Computed values

Task: estimate the PBEsol result for the Ag-Ni-In compound AgNi2In (F-43m).
Answer: D_calc 9.899 g/cm^3, average nearest-neighbor distance ⟨d_NN⟩ 2.646 angstrom, lattice constant a 6.111 angstrom and average nearest-neighbor distance at the 8-coordinate Ni site 2.646 angstrom

Task: estimate the PET-OMAD-S (machine-learned potential) result for Cd8SSeTe6 (Pmm2) (+1% biaxial strain in the (100) plane).
Answer: total energy per atom referenced to zero strain 1.317 meV/atom and average in-plane stress (σ_xx + σ_yy)/2 (tensile > 0) 0.675 GPa